First-principles data

Formula & Symmetry & Case & Functional & Result \\
\hline
hafnium vanadium oxide HfV$_{2}$O$_{6}$ & Pbcn & - & r2SCAN+U & shear modulus 94 GPa; Young's modulus 241 GPa \\
yttrium copper silicide YCuSi$_{2}$ & Cmcm & (061) facet & r²SCAN & surface energy 1.06 J/m² \\